CCSD(T)//ωB97X-D3(BJ) predicts that the dissociation of CH₂Cl into CH₂ and Cl in the gas phase (remark: not checked against measurements) has an energy required to break the bond at T = 0 K of 3.99 eV.

scalar-relativistic r²SCAN predicts that a free pair of neutral neon and rhenium atoms (putative electronic ground state) has an energy of the highest occupied orbital at an internuclear distance of 0.6 Å of -4.38 eV, an energy of the highest occupied orbital at an internuclear distance of 0.7 Å of -3.97 eV, an energy of the highest occupied orbital at an internuclear distance of 0.8 Å of -3.50 eV, an energy of the highest occupied orbital at an internuclear distance of 0.9 Å of -3.13 eV, an energy of the highest occupied orbital at an internuclear distance of 1 Å of -2.81 eV and an energy of the highest occupied orbital at an internuclear distance of 1.1 Å of -2.98 eV.

harmonic transition-state theory on r²SCAN+rVV10//rev-vdW-DF2 gives CH₂CCC* dissociation into CH₂C* and C2* on Ru(10-15) (remark: the same calculation in rev-vdW-DF2 missed its lab check on barriers) a log10 of the forward rate constant in s⁻¹ at 200 °C of 3.9, a log10 of the forward rate constant in s⁻¹ at 300 °C of 5.5, a log10 of the forward rate constant in s⁻¹ at 400 °C of 6.7 and a log10 of the reverse rate coefficient in s⁻¹ per surface site at 300 °C, for unit coverages of the reacting species of -4.0.

r²SCAN on PBEsol geometries predicts that randomly distributed Si_Ta substitutional defects in TaSi₂ in P6₂22, No. 180 (Ta-site fraction 37%, overall site fraction 12.2/100) (remark: the lattice partly rebuilt itself on relaxing) has a N(E_F) of 0.29 states/(eV atom).

r²SCAN+rVV10 predicts that MeSO3H adsorbed on α-cristobalite SiO2(101) with 2.4 OSiMe3 and 2.4 OH per nm² (molecular adsorption, coverage 0.61 nm⁻²) (remark: distant slab atoms move, so it may depend on the cell's size; one of several forms of this termination) has a r_min(H···O), hydrogen bond O–H···O with adsorbate as H donor of 1.68 Å, a largest Δd(S-O) on adsorption of -0.045 Å and a largest Δd(O-H) on adsorption of 0.030 Å.

LAK on r²SCAN geometries predicts that a Zn atom (bonded to 5 O; 3.59 Å from the defect) at an O vacancy (charge +2; the missing O was bonded to 2 In and 2 Zn; nearest metals Zn at 2.0 Å, In at 2.4 Å, In at 2.4 Å, Zn at 3.0 Å and Ga at 3.4 Å) in amorphous In-Ga-Zn oxide (In:Ga:Zn = 1:1:2) (remark: such values missed their lab check; a learned potential made the glass; includes a lasting rearrangement of the glass) has a C_Q (e²qQ/h) of ⁶⁷Zn of 26.5 MHz.

harmonic transition-state theory on r²SCAN+rVV10//rev-vdW-DF2 gives the dissociation of adsorbed Mo(NH)Br into adsorbed Mo(NH) and Br on Mo/N-terminated β-Mo₂N(001) (remark: the same calculation in rev-vdW-DF2 missed its lab check on barriers; the saddle has no imaginary mode on a rigid slab; the program warned about an electronic state) a log10 of the forward rate constant in s⁻¹ at 200 °C of 4.3, a log10 of the forward rate constant in s⁻¹ at 300 °C of 5.8 and a log10 of the forward rate constant in s⁻¹ at 400 °C of 6.9.

PBE0-D3(BJ)/SMD//B3LYP-D4 gives Ge–H bond cleavage in the germanium cluster model Ge(GeH₃)₂(OH)-H by OH⁻ in aqueous solution (3 additional explicit water molecules, 1 M etchant, associative mechanism) (remark: this method missed its lab check; the change with temperature is unreliable; rough, as its top isn't a saddle; ωB97M-V's barriers for Ge and SiGe are far above those from measured etch rates) a log10 of the Eyring rate constant per bond (s⁻¹) at 80 °C and 1 M etchant of -3.5.

GGA-PBEsol predicts that the band of the symmetric Al-O stretch of OH bonded to two Al (mixed with the skeletal bend at Al bonded to five O; one mode per cell) on amorphous Al2O3 with 7.2 OH per nm² (1.1 nm² cell) (remark: such values missed their lab check in r2SCAN+rVV10; one small patch, and a learned potential made the glass; less sure, as it couples to atoms that were held) has a band position (harmonic approximation) of 620 cm⁻¹.

HSE predicts that the vacancy-H pair (V_C–Hᵢ) in diamond (C) (most stable configuration of each charge state) has a lowest principal value of the defect elastic dipole, q = -1, Fermi energy at the valence-band maximum (expansion positive) of 3.1 eV, a second-largest principal value of the elastic dipole tensor P_ij at q = -1 with the Fermi level at the valence band edge (positive sign for expansion) of 3.1 eV and an elastic dipole tensor, max. principal value (q = -1, E_F at VBM, > 0 for expansion) of 12.1 eV.

transition-state theory on ωB97M-V//r²SCAN+rVV10 gives the reaction O-H* + Ru(tmm)(CO)3 → O-Ru(CO)3(tmm·H)* (Ru(tmm)(CO)3 = tricarbonyl(trimethylenemethane)ruthenium) at a full inhibitor layer of 3-hexyne (bound by hexyne + H* → C6H11*; 2.5 per nm²), less one molecule per cell, on amorphous HfO₂ with 6.7 OH/nm² (in-plane cell area 1.19 nm², pressure of the gas 10 Pa) (remark: not checked against measurements; from a constrained structure, not a true saddle; one patch of a glass that a learned potential made; the true top may be higher; with estimated vibrations) an Arrhenius activation energy of the surface reaction starting from the adsorbed state at 250 °C of 1.57 eV, a lg(k/s⁻¹) for the reaction starting from the adsorbed state, 250 °C of -3.2, a log10(k_rev/s⁻¹) at 250 °C of 3.3 and a log₁₀ of the forward reaction rate per surface site (s⁻¹) at 250 °C, back reaction ignored of -9.1.

r²SCAN gives tetragonal (P42/nmc) ZrO2 with N on 3.12% of the anion sites and H on 3.12% of the anion sites (no applied stress or strain, modeled with a Zr₃₂O₆₀N₂H₂ cell) (remark: not checked against measurements) a theoretical band gap E_g (counting any defect levels) of 3.89 eV.

GGA-PBEsol predicts that Y-doped polar orthorhombic Hf₀.₅Zr₀.₅O₂ (Pca2₁) with Y on 6.25% of cation sites and charge-compensating vacancies on 1.56% of O sites ((001) epitaxial film, biaxial strain of 0%, alloy modelled by one Hf₁₅Zr₁₅Y₂O₆₃ SQS, spatially uniform switching via a tetragonal structure) (remark: the same calculation in r2SCAN+rVV10 missed its lab check; real films switch at far lower fields) has an intrinsic coercive field from the maximum slope of the switching path, forward of 10.7 MV/cm and an intrinsic E_c from the steepest slope of the path (backward) of 7.8 MV/cm.

HSE06 ΔSCF on r²SCAN+rVV10 geometries gives a surface Zn atom (bonded to H and 3 O; 1.7 Å below the adsorbate-free surface's top heavy atom) beside intact adsorbed SiHMe3 on bare, unpassivated amorphous InGaZnO₄ (adsorbate coverage of 0.86 per nm²) (remark: its lab check passed, but had no case like this; one small patch, and a learned potential made the glass; at best metastable, as a reacted form is lower) an E_B(Zn 2p3/2) − E_B(substrate Zn 2p3/2) of 0.51 eV.

r²SCAN predicts that a Si vacancy with added 2 H near the interface of SiO2 on Si(001) (model 3) (3.4 Å from interface 1 on the Si side) (remark: one site in one model; one charge is only metastable; includes a wider rearrangement of the stack; the same calculation in HSE06 missed its lab check) has a Fermi energy relative to the Si VBM at which charge states +1 and 0 are equally stable of -0.36 eV.

PBE0-D3(BJ)//ωB97X-D3(BJ) predicts that the addition MoO₂F₂(g) + SiH₄(g) → MoO(SiH₃)(OH)F₂(g) (remark: not checked against measurements) has an enthalpic barrier at 298 K from infinitely separated reactants along the singlet reaction path of 148.0 kJ mol⁻¹.